At the r2SCAN level, HfSrN2 (space group P4/nmm) shows a lowest optical phonon frequency at Γ (imaginary shown as negative) of 77.74 1/cm, an average high-frequency dielectric constant of 5.980 and a n_∞ (orientational average) of 2.445.

According to LDA+SOC, Na2FrAsS4 (space group I-42m) (under biaxial strain of +1.5% in the (100) plane) has a computed E_gap of 1.97 eV.

According to r2SCAN, AgBaSi6 (space group P4/mmm) has a formation energy from the elements of 0.15 eV atom⁻¹.

At the mBEEF level, ZnPb3STe3 (space group R3m) shows an average volume per atom of 37.2 A^3/atom.

According to HSE06, WTaGeSi3 (space group P4mm) (under biaxial strain of +0.8% in the (100) plane) has a density of electronic states g(E) within roughly 0.2 eV on either side of the Fermi level of 0.188 states/eV per atom, an energy relative to the unstrained structure of 2.155 meV atom⁻¹ and an average in-plane stress (tensile positive) of 3.034 GPa.

At the PBEsol level, VLi2KO4 (space group I-42m) (remark: without LO-TO splitting) shows a maximum zone-center phonon frequency (no LO-TO splitting) of 819 1/cm.

According to PET-OMAD-S (machine-learned potential), Zn2CdZr (space group F-43m) has a bulk modulus of 97 GPa.

According to PBEsol+DMFT, CoSrS2O8 (space group C2/m) (in the BaCoS2O8 lattice) has a computed E_gap of 5.57 eV.

At the HSE06 level, LuAc3O6 (space group Cm) shows a computed E_gap of 4.73 eV.

At the r2SCAN level, Mg2KRbP2 (space group P4mm) shows an average volume per atom of 25.9 A^3/atom.

According to AM05, 1T-TiS2 (space group P-3m1) (+2% uniaxial strain along [11-20], other dimensions held) has a density of electronic states g(E) within roughly 0.2 eV on either side of the Fermi level of 0.149 states/eV per atom.

At the PBEsol level, Ga3Ru2Y (space group P6/mmm) (remark: without LO-TO splitting) shows a maximum zone-center phonon frequency (no LO-TO splitting) of 292 1/cm.